Computed values

rhombohedral LaPdCuCd in R3m was studied in DFT (PBEsol) (remark: without LO-TO splitting), where its highest optical phonon frequency at Γ equals 177 1/cm.
tetragonal SnSi₇ in P-4m2 (on the lattice of GeSi7) was studied in DFT (PBEsol), where its lowest zone-centre optic mode frequency (negative when imaginary) equals 60.82 1/cm.